Computed values

NiRuSi4 (P4/mmm) was studied in PBEsol, where its density of states within about 0.4 eV of the Fermi energy equals 0.352 states/eV per atom.

A (010)-oriented surface of MnP-type PdSi (Pnma) (3.5 Å thick film) was studied in PBEsol, where its work function equals 4.67 eV.